According to r²SCAN, Ta4C3 (R-3m) has a formation energy of -0.70 eV atom⁻¹.

At the r²SCAN level, Pt₃Ga₂As (Pnma, orthorhombic) shows a formation energy of -0.60 eV atom⁻¹.

At the r2SCAN+U level, SrCa₂Cr₂O₇ (Cmcm, orthorhombic) shows a formation energy of -2.75 eV atom⁻¹.

According to r2SCAN+U, Fe₂O₃ (P1, triclinic) has a formation energy of -1.63 eV atom⁻¹. Experiment gives Fe2O3 (R-3c) a formation enthalpy of -820 kJ/mol (heated to 1000 C).

At the r2SCAN+rVV10 level, LaLuTe3 (Fddd) shows a formation energy of -1.64 eV atom⁻¹.

At the r²SCAN level, TlPr₂MnTe₅ (Pmmn, orthorhombic) shows a formation energy of -1.16 eV atom⁻¹.

At the r²SCAN level, Rb₂BaTe₂O₈ (R3̄m, rhombohedral) shows a formation energy of -1.69 eV atom⁻¹.

According to r²SCAN, YFe₄Al₈ (I4/mmm, tetragonal) has a formation energy of -0.38 eV atom⁻¹.

At the r²SCAN level, Ga₂O (I4̄2d, tetragonal) (non-spin-polarized) shows a formation energy of -0.80 eV atom⁻¹. In experiments on Ga2O (phase not stated), the formation enthalpy is -85 kcal/mol (298 K).

According to r²SCAN, LiTi₄V₃N₈ (R3̄m, rhombohedral) has a formation energy of -1.59 eV atom⁻¹.

At the r²SCAN level, Ba₂HgSb₂ (Ibam, orthorhombic) shows a formation energy of -1.02 eV atom⁻¹.

At the GGA-PBEsol level, FeNi2Ge2As (Pnma) shows a formation energy of -0.32 eV atom⁻¹.

According to r2SCAN+U, V₂SiO₆ (P2₁/m, monoclinic) has a formation energy of -2.59 eV atom⁻¹.

According to r²SCAN, YTiN₂ (R3̄m, rhombohedral) has a formation energy of -1.83 eV atom⁻¹.

According to r²SCAN, Nb₂HgZn₂Al₂Si₂ (Cmcm, orthorhombic) has a formation energy of -0.29 eV atom⁻¹.

At the r²SCAN level, LaMgTiN₃ (I4mm, tetragonal) shows a formation energy of -1.43 eV atom⁻¹.

According to r²SCAN, BaSc2Sn3 (C2/m) has a formation energy of -0.57 eV atom⁻¹.

At the r2SCAN+U+rVV10 level, MoOBr₂ (C2/m, monoclinic) shows a formation energy of -1.18 eV atom⁻¹.

At the r²SCAN level, AgInCr4S8 (F-43m) shows a formation energy of -0.95 eV atom⁻¹.

At the r2SCAN+rVV10 level, NbCoP₂ (P3̄m1, trigonal) shows a formation energy of -0.79 eV atom⁻¹.

At the r²SCAN level, RbK2NaRu2O8 (P21/c) shows a formation energy of -1.50 eV atom⁻¹.

According to r²SCAN, Co₄Ga (R3̄m, rhombohedral) has a formation energy of -0.07 eV atom⁻¹.

According to r2SCAN+rVV10, Mg₃VN₂Se₂ (P2₁/c, monoclinic) has a formation energy of -1.24 eV atom⁻¹.

At the r²SCAN level, Ag3B2 (P21/c) shows a formation energy of 0.10 eV atom⁻¹.